Computed values

Compound  Symmetry  Method  Remark  Formation energy [eV per atom]
Ti4Ta3NbC8  C2/m  GGA-PBEsol  -  -0.9
PtPd3Te5Se3  P1, No. 1  r2SCAN+D3(BJ)  -  -0.4
SrLaZn2Si2  P-3m1, No. 164  HSE06 hybrid DFT  doubtful: it includes the strain energy of another functional's geometry  -0.6
TaAg3Pt  Cm  GGA-PBEsol  -  0.0